DFT results

compound, space group, case, method, result
In3PSb2, Imm2, -, DFT-LDA, Hill-averaged shear modulus GH 25.52 GPa; Hill-averaged Young's modulus 65.95 GPa; Poisson's ratio (Voigt–Reuss–Hill average) 0.292; Vickers hardness predicted by an empirical model 3.854 GPa; polycrystalline P-wave velocity 3.935 km s⁻¹; polycrystalline shear wave velocity 2.132 km s⁻¹
B1 hafnium carbide, -, uniaxial [001] strain of -3%, GGA-PBE, volume 12.4 Å³/atom